TiO2 in the rutile structure with La on 2 of the Ti sites and H on 2 of the interstitial sites in 8 formula units (lowest-energy configuration found, zero stress, space group P1) was studied in PBEsol (remark: not checked against measurements; the rutile cell is probably only metastable; the rutile cell is partly reconstructed), where its lowest zone-center optical phonon (26-atom cell, no LO-TO splitting) equals 93 cm-1 and its highest zone-center optical phonon (26-atom cell, no LO-TO splitting) equals 3371 cm-1.

Within PBEsol, rutile TiO2 with 1 Ti replaced by Dy and 1 by Ta in a supercell of 8 formula units (lowest-energy arrangement identified, zero stress, space group Cm (No. 8)) (remark: not checked against measurements) is found to have a lowest zone-center optical phonon (24-atom cell, no LO-TO splitting) of 17 cm-1 and a highest zone-center optical phonon (24-atom cell, no LO-TO splitting) of 832 cm-1.

Within PBEsol, anatase TiO2 with 2 Sr for Ti and 2 O vacancies in 8 formula units (lowest arrangement found, stress-free, space group P-1) (remark: not checked against measurements; the anatase cell is probably only metastable; the anatase cell is partly reconstructed) is found to have a lowest zone-center optical phonon (22-atom cell, no LO-TO splitting) of 43 cm-1 and a highest zone-center optical phonon (22-atom cell, no LO-TO splitting) of 911 cm-1.

Within PBEsol, perovskite SrZrO3 ((110) film at +2% biaxial strain, space group Pnma) (remark: not checked against measurements) is found to have a lowest zone-center optical phonon (20-atom cell, no LO-TO splitting) of 93 cm-1 and a highest zone-center optical phonon (20-atom cell, no LO-TO splitting) of 756 cm-1.

TiO2 in the rutile structure with Te occupying 1 of the Ti sites in 16 formula units (stress-free, space group Cm) was studied in PBEsol (remark: not checked against measurements), where its lowest zone-center optical phonon (48-atom cell, no LO-TO splitting) equals 23 cm-1 and its highest zone-center optical phonon (48-atom cell, no LO-TO splitting) equals 788 cm-1.

a coherent periodic TiO2/GeO2 multilayer in the anatase structure with (001)-oriented layers (alternating 3 and 1 cation layers, stress-free, space group P-4m2) was studied in PBEsol (remark: not checked against measurements), where its lowest zone-center optical phonon (24-atom cell, no LO-TO splitting) equals 67 cm-1 and its highest zone-center optical phonon (24-atom cell, no LO-TO splitting) equals 825 cm-1.

perovskite CaTiO3 with 2 Sc substituting for Ti and 1 O vacancy per 8 formula units (lowest-energy configuration found, zero stress, space group P1) was studied in PBEsol (remark: not checked against measurements), where its lowest zone-center optical phonon (39-atom cell, no LO-TO splitting) equals 64 cm-1 and its highest zone-center optical phonon (39-atom cell, no LO-TO splitting) equals 817 cm-1.

Within PBEsol, anatase-phase TiO2 with 1 Sr substituted for Ti and 1 O atom removed in a cell of 16 formula units (lowest-energy configuration found, zero stress, space group Pm) (remark: not checked against measurements) is found to have a lowest zone-center optical phonon (47-atom cell, no LO-TO splitting) of 33 cm-1 and a highest zone-center optical phonon (47-atom cell, no LO-TO splitting) of 907 cm-1.

Within PBEsol, RP-phase Sr3Ti2O7 co-doped with 1 La at the Sr site and 1 Al at the Ti site per 2 f.u. (lowest-energy configuration found, zero stress, space group Pm) (remark: not checked against measurements) is found to have a lowest zone-center optical phonon (24-atom cell, no LO-TO splitting) of 44 cm-1 and a highest zone-center optical phonon (24-atom cell, no LO-TO splitting) of 833 cm-1.

Within PBEsol, Ruddlesden-Popper Sr3Ti2O7 with 1 K for Sr and 1 Ta for Ti in 2 formula units (lowest arrangement found, stress-free, space group Amm2) (remark: not checked against measurements; its symmetry isn't settled; a negative frequency is imaginary) is found to have a lowest zone-center optical phonon (24-atom cell, no LO-TO splitting) of -20 cm-1 and a highest zone-center optical phonon (24-atom cell, no LO-TO splitting) of 877 cm-1.

Within PBEsol, a rutile cell of 16 TiO2 formula units with 2 Ti replaced with Y and 1 O atom removed (lowest-energy configuration found, zero stress, space group P1) (remark: not checked against measurements; the rutile cell is partly reconstructed; the rutile cell can't hold a distortion that may lower it) is found to have a lowest zone-center optical phonon (47-atom cell, no LO-TO splitting) of 49 cm-1 and a highest zone-center optical phonon (47-atom cell, no LO-TO splitting) of 830 cm-1.

Within PBEsol, TiO2 in the rutile structure with Sc on 2 of the Ti sites and H on 2 of the interstitial sites in 8 formula units (lowest-energy configuration found, zero stress, space group P1) (remark: not checked against measurements) is found to have a lowest zone-center optical phonon (26-atom cell, no LO-TO splitting) of 101 cm-1 and a highest zone-center optical phonon (26-atom cell, no LO-TO splitting) of 3098 cm-1.

Within PBEsol, Sn-substituted Ruddlesden-Popper Sr2TiO4 (1 Sn on Ti sites per 4 f.u.) (unstressed P4/m structure) (remark: not checked against measurements) is found to have a lowest zone-center optical phonon (28-atom cell, no LO-TO splitting) of 40 cm-1 and a highest zone-center optical phonon (28-atom cell, no LO-TO splitting) of 822 cm-1.

a perovskite SrTiO3 supercell of 4 formula units with 1 Ti replaced by Ga and another 1 by Ta (lowest-energy configuration found, zero stress, space group P4) was studied in PBEsol (remark: not checked against measurements), where its lowest zone-center optical phonon (20-atom cell, no LO-TO splitting) equals 40 cm-1 and its highest zone-center optical phonon (20-atom cell, no LO-TO splitting) equals 846 cm-1.

Within PBEsol, rutile TiO2 ((110) film clamped to the lattice of SnO2, space group Ima2) (remark: not checked against measurements) is found to have a lowest zone-center optical phonon (24-atom cell, no LO-TO splitting) of 48 cm-1 and a highest zone-center optical phonon (24-atom cell, no LO-TO splitting) of 828 cm-1.

Within PBEsol, anatase-phase TiO2 with 2 Y substituted for Ti and 1 O atom removed in a cell of 8 formula units (lowest-energy configuration found, zero stress, space group P1) (remark: not checked against measurements; the anatase cell is probably only metastable; the anatase cell is partly reconstructed) is found to have a lowest zone-center optical phonon (23-atom cell, no LO-TO splitting) of 64 cm-1 and a highest zone-center optical phonon (23-atom cell, no LO-TO splitting) of 911 cm-1.

Within PBEsol, Sr-deficient SrTiO3 perovskite (1 Sr vacancy and 2 H on interstitial sites per 4 f.u.) (lowest-energy arrangement identified, zero stress, space group Cm (No. 8)) (remark: not checked against measurements) is found to have a lowest zone-center optical phonon (21-atom cell, no LO-TO splitting) of 68 cm-1 and a highest zone-center optical phonon (21-atom cell, no LO-TO splitting) of 3613 cm-1.

Within PBEsol, Mg-doped SrTiO3 perovskite (1 Mg replacing Sr per 4 f.u.) (stress-free, space group Pm) (remark: not checked against measurements) is found to have a lowest zone-center optical phonon (20-atom cell, no LO-TO splitting) of 69 cm-1 and a highest zone-center optical phonon (20-atom cell, no LO-TO splitting) of 811 cm-1.

LaAlO3 perovskite (biaxially strained (001) film, ε = -1%, space group I4/mcm) was studied in PBEsol (remark: not checked against measurements), where its lowest zone-center optical phonon (20-atom cell, no LO-TO splitting) equals 39 cm-1 and its highest zone-center optical phonon (20-atom cell, no LO-TO splitting) equals 764 cm-1.

Ruddlesden-Popper-type Sr2HfO4 (Pbca, epitaxial (001) film, biaxial strain -2%) was studied in PBEsol (remark: not checked against measurements), where its lowest zone-center optical phonon (28-atom cell, no LO-TO splitting) equals 57 cm-1 and its highest zone-center optical phonon (28-atom cell, no LO-TO splitting) equals 821 cm-1.

a rutile TiO2/SiO2 (001) superlattice (1 and 3 cation planes in turn, stress-free, space group Cmmm) was studied in PBEsol (remark: not checked against measurements), where its lowest zone-center optical phonon (12-atom cell, no LO-TO splitting) equals 136 cm-1 and its highest zone-center optical phonon (12-atom cell, no LO-TO splitting) equals 895 cm-1.

rutile TiO2 with 2 La for Ti and 1 O vacancy in 8 formula units (lowest arrangement found, (001) film at -2% biaxial strain, space group P1) was studied in PBEsol (remark: not checked against measurements; the rutile cell is partly reconstructed), where its lowest zone-center optical phonon (23-atom cell, no LO-TO splitting) equals 83 cm-1 and its highest zone-center optical phonon (23-atom cell, no LO-TO splitting) equals 837 cm-1.

Within PBEsol, Ruddlesden-Popper Sr3Ti2O7 with 2 Al for Ti and 1 O vacancy in 2 formula units (lowest arrangement found, stress-free, space group Cmmm) (remark: not checked against measurements) is found to have a lowest zone-center optical phonon (23-atom cell, no LO-TO splitting) of 93 cm-1 and a highest zone-center optical phonon (23-atom cell, no LO-TO splitting) of 785 cm-1.

Bi-doped anatase TiO2 with 1 Bi on the Ti sublattice and 1 H at interstitial sites per 8 f.u. (lowest-energy configuration found, zero stress, space group P1) was studied in PBEsol (remark: not checked against measurements), where its lowest zone-center optical phonon (25-atom cell, no LO-TO splitting) equals 56 cm-1 and its highest zone-center optical phonon (25-atom cell, no LO-TO splitting) equals 3307 cm-1.